DFT results

amorphous HfO₂ surface with an OH density of 6.7 nm⁻², (cyclopentadienyl)indium adsorbed on a full inhibitor layer of (dimethylamino)trimethylsilane (bound by SiMe3(NMe2) + H* → SiC3H9* + C2H7N; 2.5 per nm²), less one molecule per cell,, 1.19 nm² periodic slab model / transition-state theory on HSE06-D3(BJ)//r²SCAN+rVV10 (remark: not checked against measurements; one patch of a glass that a learned potential made; with estimated vibrations) / Arrhenius activation energy for molecular desorption (250 °C): 0.80 eV / log10 k_des (k_des in s⁻¹) for desorption of the intact molecule at 150 °C: 6.5 / log10 k_des (k_des in s⁻¹) for desorption of the intact molecule at 250 °C: 8.4 / log10 k_des (k_des in s⁻¹) for desorption of the intact molecule at 350 °C: 9.6